| Crystal | Symmetry | Case | Theory | Remark | Result |
|---|---|---|---|---|---|
| Sr2InAlO5 | Cmc21 | at 300 K | DFT (r2SCAN) | - | a-axis κ$_{ph}$ within one 100 nm crystallite 6.4 W/mK; lattice contribution to the thermal conductivity along b within one grain of size 100 nm 1.7 W/mK; phonon thermal conductivity in the c direction inside one 100 nm grain 2.3 W/mK |
| RhSbAs | P21/c | - | r²SCAN with spin–orbit coupling | The undoped crystal's own electrons and holes change the coefficient by 10 μV/K or more up to 10¹⁹ per cm³ at 600 K and up to 10²⁰ at 900 K, and the second set's often at heavier doping and lower temperature too. Those values hang on the gap, and on giving electrons and holes the same relaxation time. r2SCAN usually makes a gap too narrow. HSE06 gives these bands a gap of 0.59 eV | S (undoped, highest-σ direction, 300 K) 129 μV K⁻¹; S (undoped, highest-σ direction, 600 K) 77 μV K⁻¹; S (undoped, highest-σ direction, 900 K) 68 μV K⁻¹; undoped Seebeck coefficient along the second-best conducting direction at 300 K -45 μV K⁻¹; undoped Seebeck coefficient along the second-best conducting direction at 600 K 46 μV K⁻¹; undoped Seebeck coefficient along the second-best conducting direction at 900 K 59 μV K⁻¹ |
| CrBa$_{2}$S$_{3}$ | Pnma | for T = 300 K | r²SCAN+rVV10 | - | median MFP of heat-carrying phonons 24 nm; κ-weighted median phonon speed 2.0 km/s; median lifetime of heat-carrying phonons 11 ps |
| epsilon-HfH2 | I4/mmm | - | DFT (r2SCAN) | - | NN Hf–H separation 2.04 Å |
| Sr$_{2}$CsCl$_{5}$ | Immm | - | r²SCAN+rVV10 | - | average phonon frequency of the Cs atoms 49 cm⁻¹; average phonon frequency of the Sr atoms 121 cm⁻¹; average phonon frequency of the Cl atoms 145 cm⁻¹ |
| Pr$_{2}$O$_{2}$CN$_{2}$ | P$\bar{3}$m1 | for T = 300 K | DFT (r2SCAN) | - | median phonon group velocity (heat-carrying modes, minimum-κ direction) 2.3 km/s; median τ$_{ph}$ (heat carriers, lowest-κ direction) 17 ps |
| Sm3Si6N11 | P4bm | - | DFT (r2SCAN) | - | average phonon frequency of the Sm atoms 132 cm⁻¹; average phonon frequency of the Si atoms 542 cm⁻¹; average phonon frequency of the N atoms 609 cm⁻¹ |
| AuSiP | R3m | - | DFT (r2SCAN) | - | vibrational free energy at 50 K 47 meV/atom; vibrational free energy at 100 K 42 meV/atom; vibrational free energy at 200 K 23 meV/atom; vibrational free energy at 298 K -4 meV/atom; vibrational free energy at 600 K -128 meV/atom; vibrational free energy at 1000 K -349 meV/atom |
| cuspidine-type Ga$_{2}$Gd$_{4}$O$_{9}$ | - | for T = 300 K | DFT (r2SCAN) | - | frequency below which phonons contribute 50% of κ$_{L}$ 34 cm⁻¹; frequency below which phonons contribute 90% of κ$_{L}$ 89 cm⁻¹ |
| LiKSi$_{2}$O$_{5}$ | P2$_{1}$ | for T = 600 K | DFT (r2SCAN) | - | median MFP of heat-carrying phonons 1.1 nm; κ-weighted median phonon speed 2.3 km/s; median lifetime of heat-carrying phonons 0.50 ps |
| SnCdAsP | I2$_{1}$2$_{1}$2$_{1}$ | - | HSE06 with spin–orbit coupling | - | intrinsic S at 600 K -464 μV K⁻¹; intrinsic S at 900 K -293 μV K⁻¹ |
| CuTlSe | P4/nmm | - | r²SCAN+rVV10 | - | average on-site harmonic force constant for thallium 30 N/m; average on-site harmonic force constant for copper 34 N/m; average on-site harmonic force constant for selenium 81 N/m |